Computed values

## BiGaRuO₆ (P4₂nm)
r²SCAN results
Ga 4p electron count per atom (filled states): 0.7
mean energy of the filled gallium 4p states measured from the valence band edge: -4.92 eV
Ru 4d electron count per atom (filled states): 5.7
mean energy of the filled ruthenium 4d states measured from the valence band edge: -3.57 eV
O 2p electron count per atom (filled states): 4.9
mean energy of the filled oxygen 2p states measured from the valence band edge: -3.65 eV

## C₁₃H₁₇NO₃ (P1̄)
r2SCAN+rVV10 results
elastic modulus c44: 6.3 GPa
elastic modulus c55: 10.0 GPa
elastic modulus c66: 6.7 GPa
elastic modulus c14: 3.1 GPa
elastic modulus c15: 3.8 GPa
elastic modulus c16: 2.6 GPa

## RaCaMgP2 (Cmc21)
r2SCAN+rVV10 results
electric field gradient Vzz at Ra: -17.6 ×10²¹ V/m²
Ra quadrupolar asymmetry parameter ηQ: 0.41
electric field gradient Vzz at Ca: 1.93 ×10²¹ V/m²
Ca quadrupolar asymmetry parameter ηQ: 0.36
magnitude of the Ca quadrupole coupling constant: 1.90 MHz
highest zero-field quadrupole resonance frequency of the Ca nuclei: 0.402 MHz

## PbPdP₂O₇ (Pnma)
r²SCAN results
convex hull distance ΔE_hull: 0.0 meV atom⁻¹
cohesive energy (E_coh): 4.97 eV/atom
D_calc: 5.41 g/cm³
formation energy E_f calculated with spin–orbit coupling (SOC): -1.879 eV/atom

## NH4In(HPO3)2 (P63mc)
r2SCAN+rVV10 results
me*: 0.71 m0

## ThV₂O₇·2H₂O (P1̄)
r²SCAN results
elastic modulus c11: 111 GPa
elastic modulus c12: 30.1 GPa
elastic modulus c13: 33.9 GPa
elastic modulus c22: 133 GPa
elastic modulus c23: 39.2 GPa
elastic modulus c33: 104 GPa

## ordered Ba₀.₃₇₅Sr₀.₆₂₅MoO₃ (P222)
r2SCAN+U results
density-of-states mass of conduction electrons: 5.5 m0
Nc at 300 K: 3.2e+20 cm^-3
energy of the next same-spin conduction band above the lowest conduction band: 0.00 eV
effective hole mass: 1.6 m0
hole density-of-states effective mass: 3.0 m0
VB effective density of states at 300 K: 1.3e+20 cm^-3

## MgInAl (C2/m)
r²SCAN results
density of states at the Fermi level: 0.41 per eV per atom

## Ti2Ta2Rh (I4/mmm)
r²SCAN results
ε″ (interband, 3 eV): 16
ε″ (interband, 5 eV): 11

## ordered Mg₀.₇₅Hg₀.₂₅Se (Pmn2₁)
r2SCAN+rVV10 results
Hg 5d electron count per atom (filled states): 10
mean energy of the filled mercury 5d states measured from the valence band edge: -5.82 eV
Se 4p electron count per atom (filled states): 5.3
mean energy of the filled selenium 4p states measured from the valence band edge: -1.60 eV

## RaSi₇P₁₀ (P1)
HSE results
calculated minimum direct energy gap: 1.54 eV
calculated fundamental gap including spin–orbit effects: 1.44 eV
calculated smallest same-k valence-to-conduction gap with SOC: 1.54 eV

## Mo₆Cr₇ (R3̄m)
r²SCAN results
Mo 4d electron count per atom (filled states): 5.2
occupied Mo 4d band center relative to the Fermi level: -2.58 eV
Cr 3d electron count per atom (filled states): 5.1
occupied Cr 3d band center relative to the Fermi level: -2.12 eV